Simulation summary

zirconium germanate in I41/a, #88, +1.6% biaxial strain in the (100) plane, other dimensions held | PET-OMAD-S (machine-learned potential) | total energy per atom referenced to zero strain 7.711 meV/atom | half-trace of the in-plane stress tensor (compression negative) 7.139 GPa
CdGaSSb in R3m, #160, -2.4% biaxial strain in the (11-20) plane, other dimensions held | HSE03 | calculated VBM–CBM gap 0.77 eV
Pd2Pt3Ag4 in Fmm2 | SG4 | calculated VBM–CBM gap 0.00 eV
ordered K0.5Na0.5O3At in R3, #146 | HSE06 hybrid DFT | ω_max(Γ) of the simulation cell 754.2 1/cm | ΔE_mix vs. R3c KO3At and R3c NaO3At 10.67 meV/atom
AgBaGeNaSe4 in I-4, #82 | r2SCAN meta-GGA | mean atomic volume 27.8 Å3/atom
AsTe2 in P21, #4 | rev-vdW-DF2 | calculated VBM–CBM gap 0.00 eV
S3Se5Sn3Zr in P3m1, #156 | HSE06 hybrid DFT | calculated minimum direct band gap 1.621 eV
CaPbTe2 in P4/mmm, #123 | MS-PBEl | formation energy per atom -1.05 eV per atom